HSE06 on r2SCAN geometries run on amorphous Ga-Zn oxide (Ga:Zn = 1:2), Zn atom (bonded to 4 O; 3.47 Å from the defect) at interstitial H (charge +1; as a hydroxyl; nearest metals Ga at 2.4 Å, Zn at 2.4 Å, Zn at 2.5 Å, Zn at 2.9 Å and Zn at 3.0 Å) (remark: such values missed their lab check; a learned potential made the glass; includes a lasting rearrangement of the glass; the sign means little, as η is near 1) finished: ⁶⁷Zn quadrupole coupling C_Q (eQV_zz/h) = -22.3 MHz
LAK on r2SCAN geometries run on amorphous indium gallium zinc oxide with an atomic ratio of In:Ga:Zn = 1:3:6, Zn atom (bonded to 4 O; 3.69 Å from the defect) at an O vacancy with one H 2.9 Å away (charge -1; as H on metal; the missing O was bonded to 1 Ga and 3 Zn; the metals nearest to the vacant site are Zn at 1.7 Å, Ga at 1.7 Å, Zn at 1.7 Å, Zn at 2.6 Å and Zn at 2.9 Å) (remark: such values missed their lab check; a learned potential made the glass; metals trap two of the electrons, and in HSE06 such forms are almost never as stable as charge +1) finished: ⁶⁷Zn quadrupole coupling C_Q (eQV_zz/h) = -20.6 MHz
HSE06 on r2SCAN geometries run on amorphous In-Ga-Zn oxide (In:Ga:Zn = 1:1:2), Zn atom (bonded to 4 O at 1.88 to 2.12 Å), defect-free, quenched sample 7 (remark: such values missed their lab check; a learned potential made the glass) finished: ⁶⁷Zn quadrupole coupling C_Q (eQV_zz/h) = 25.4 MHz
r²SCAN run on amorphous Ga-Zn oxide (Ga:Zn = 1:5), Zn atom (bonded to 4 O at 1.92 to 1.99 Å), defect-free, quenched sample 5 (remark: such values missed their lab check; a learned potential made the glass) finished: ⁶⁷Zn quadrupole coupling C_Q (eQV_zz/h) = 10.8 MHz, quadrupolar asymmetry = 0.40